Simulation summary

tetragonal PbTiO3, titanium-site beryllium by HSE06 → distance from the Be atom to its nearest neighbour, O (charge 0) 1.53 Å, displacement of the Be atom from the lattice site (charge 0) 1.14 Å, distance from the Be atom to its nearest neighbour, O (charge -2) 1.53 Å, displacement of the Be atom from the lattice site (charge -2) 0.82 Å
corundum-type Ga2O3, gallium-site beryllium by r2SCAN → distance from the Be atom to its nearest neighbour, O (charge -1) 1.64 Å, displacement of the Be atom from the lattice site (charge -1) 0.55 Å